First-principles data

## dimerized Si(100) (2×1) with one Si-H bond on every dimer atom vs. a-SiO<sub>2</sub> with [OH] = 4.1 nm⁻², initial uptake of tricarbonyl(trimethylenemethane)ruthenium after the inhibitor trimethoxy(propyl)silane (100 Pa; a layer with a one-molecule gap in each cell wherever it stays), under 10 Pa of precursor
transition-state theory on optB88-vdW//r2SCAN+rVV10 (no better than guessing on published processes) results
remark: r2SCAN+rVV10 missed its lab check on sticking probabilities; first steps on ideal surfaces, not a film's selectivity; one patch of a glass that a learned potential made; the limits are for a further step that takes 1 s or no time; the reference surface relaxed to a lower form; the slab has a lower form; this approach missed its lab check on selectivity; uptake on H-terminated Si is rough
log10 relative uptake rate (H-terminated Si vs. SiO<sub>2</sub>, 250 °C, lower limit): -4.4
log10 relative uptake rate (H-terminated Si vs. SiO<sub>2</sub>, 350 °C, lower limit): -3.7
upper limit on the base-10 logarithm of the ratio of precursor uptake rates on hydrogen-passivated silicon versus SiO<sub>2</sub> at 250 °C: -0.3
upper limit on the base-10 logarithm of the ratio of precursor uptake rates on hydrogen-passivated silicon versus SiO<sub>2</sub> at 350 °C: -0.2